diffusion of the pair of substitutional Ta and a vacancy on Al sites along the Σ3 (112)[1-10] symmetric tilt grain boundary in L12 Al3Sc; DFT-PBEsol (remark: not checked against measurements); segregation energy from the same defect in bulk Al3Sc (negative if bound) -1.48 eV
bare, unpassivated (10-10) AlN, O atom (bonded to N, and to Al of the surface) of intact adsorbed N2O, coverage 1.08 per nm²; PBEsol ΔSCF on r2SCAN+rVV10 geometries (remark: not checked against measurements); core-level O 1s binding-energy shift (relative to O bonded to N in gaseous N2O) -5.20 eV
amorphous Ta2O5 surface at a coverage of 4.7 OH per nm², surface O atom (bonded to 2 Ta, and to Ti of the adsorbate; 1.8 Å below the adsorbate-free surface's top heavy atom) beside the adsorbed product of the step O-Ti(OiPr)3* + H2O → O-Ti(OH)(OiPr)2* + iPrOH (earlier: Ti(OiPr)4 binds at O-H and loses OiPr as iPrOH), coverage 0.79 per nm²; r2SCAN on r2SCAN+rVV10 geometries (remark: one small patch, and a learned potential made the glass; the surface is metastable, as it has a lower form; the product may have lower forms); Bader charge of O (ground state) -1.24 e; Bader charge of O (with the core hole, counting its charge) -0.77 e
HfO2 (Pbcn, SG 60), clamped to the polar phase's (101) plane at +3% biaxial strain, in its own lowest orientation; r2SCAN+rVV10 (remark: not checked against measurements); energy relative to the polar Pca21 film 0.1 meV per formula unit
a-In–Ga–Zn–O with cation ratio In:Ga:Zn = 2:3:1, Ga atom (bonded to 4 O and 1 H; to 4 O without the defect; 2.04 Å from the defect) at interstitial H (charge -1; as H on metal; nearest metals Zn at 1.7 Å, Ga at 2.0 Å, In at 2.2 Å, In at 2.3 Å and Zn at 2.9 Å); DFT-r2SCAN (remark: not checked against measurements; a learned potential made the glass; usually not the lowest form at this charge; without the cell's charged background, about 0.2 eV higher per unit of positive charge; with the core hole its sign may differ); initial-state Ga 1s binding-energy shift (relative to its element's mean in the defect-free film) -0.01 eV; initial-state Ga 1s binding-energy shift (relative to the same atom without the defect) 0.08 eV
layered hexagonal AlN co-doped with 25 cat% Be and 25 cat% Ge, held flat, stress-free, one quasi-random Al24Be12Ge12N48 cell; r2SCAN+rVV10; volume per cation site 19.16 Å³; c/a ratio 1.387
silicon carbodiimide nitride (Si2CN4) (space group Aea2), Fe at the Si position; DFT-HSE06; distance from the Fe atom to its nearest neighbour, N (charge -2) 1.95 Å; displacement of the Fe atom from the lattice site (charge -2) 0.26 Å
cubic Y2O3 (space group Ia-3), Fe on Y's site, charge +1, spin 2, on the Y site with 6 O at a mean 2.28 Å, about Ci symmetry, nucleus: Fe with 6 O at 1.94 to 2.26 Å, part of the defect and with the most spin; PBEsol on HSE06 geometries (remark: transition-metal guests' couplings missed their lab check; the orbital term is left out, and may be large); isotropic ⁵⁷Fe hyperfine coupling a -10.6 MHz; axial ⁵⁷Fe hyperfine coupling b (A∥ = a + 2b) 3.45 MHz